Calculated properties

With PET-MAD-S 1.6 (machine-learned potential), we obtain for the NbAs2 (100) surface (space group #12) (12.2 Å film) a surface energy σ of 1.50 J/m².
With PET-OMAD-S+D3(BJ) (machine-learned potential), we obtain for the double perovskite MgLa2TiO6 (010) surface (11.1 Å film) a surface energy σ of 1.36 J/m².
Calculations on the (010) surface of AuCu2Sn (space group Cmcm) (9.6 Å film) with DFT-PBEsol yield a WF of 4.61 eV.
With SCAN, we obtain for a (010)-oriented film of YScInN3 (about 7 Å thick (on the ordered crystal's own axes), with Ga for the outermost Y) an electron affinity of 4.21 eV.
With AM05, we obtain for In2B2AsP3 (space group Pm) a theoretical HOMO-LUMO gap of 0.000 eV.
With DFT-PBE, we obtain for ordered Sr0.5Ca0.5Cd (space group #225) a density of electronic states g(E) within roughly 0.4 eV on either side of the Fermi level of 0.734 states/eV per atom, an arithmetic mean of the Voigt and Reuss shear moduli of 15.76 GPa, an isotropic Young's modulus in the Voigt–Reuss–Hill (VRH) scheme of 39.77 GPa, a highest Gamma-point phonon wavenumber of the calculated cell of 142.1 cm⁻¹, a directionally averaged bare plasma frequency of 5.041 eV and a ρ0λ averaged over transport directions of 13.23 10⁻¹⁶ Ω m².
Calculations on the In3PAsSb (11-20) surface (space group #156) (6.5 Å film) with DFT-PBEsol yield a ⟨dNN⟩ of 2.617 Å, a z_max − z_min of the slab's atomic positions of 5.247 Å and a shortest interatomic distance d_min of 2.517 Å.
With DFT-r2SCAN, we obtain for a (001)-oriented film of CsI (about 12 Å thick, with Ag for the outermost Cs) a theoretical Eg of 1.28 eV.
Calculations on In3Ga2AlAs3N3 (space group #156) with DFT-PBEsol yield a density of electronic states g(E) within roughly 0.4 eV on either side of the Fermi level of 0.131 states/eV per atom and an In3Ga2AlAs6–In3Ga2AlN6 mixing energy (P3m1 endmembers as reference) of 232.5 meV per atom.
With rVV10, we obtain for a two-dimensional structure of SnBiSbS4 (space group #160) (2 layers) (remark: doubtful) an electron affinity of 5.36 eV.
With revPBE, we obtain for a (11-20) film of WN (about 7 Å thick, with Cr for the outermost W) a density of electronic states g(E) within roughly 0.2 eV on either side of the Fermi level of 0.368 states/eV per atom, a spin polarization near the Fermi level of 59.87 % and a largest atomic spin magnetic moment of 2.273 μ_B.
With DFT-r2SCAN, we obtain for a neutral Sn vacancy (4-fold site) in ZrTiPt2Sn2 (space group R3m) (24-atom cell) a mean outward relaxation of the nearest neighbours around the defect of 0.018 Å and a maximum host-atom displacement of 0.069 Å.
Calculations on ordered In0.4Al0.6P0.8As0.2 (space group #160) with DFT-PBEsol (remark: without LO-TO splitting) yield a highest optical phonon frequency at Γ of 454 cm⁻¹.
Calculations on Ni6Al2In7 (space group R3) with DFT-PBEsol yield a density of electronic states g(E) within roughly 0.4 eV on either side of the Fermi level of 0.351 states/eV per atom.
Calculations on the neutral point defect V_{C} (site 3 of 5) in ordered Sn0.2Si0.8C (space group #8) (30-atom cell, from the pure elements) with PET-OMat-S (machine-learned potential) yield a defect formation energy of 3.72 eV.
Calculations on the TiMoAl4 (001) surface (space group #12) (18.1 Å film) with DFT-PBEsol yield a ⟨dNN⟩ of 2.641 Å, a z_max − z_min of the slab's atomic positions of 16.36 Å and a shortest interatomic distance d_min of 2.585 Å.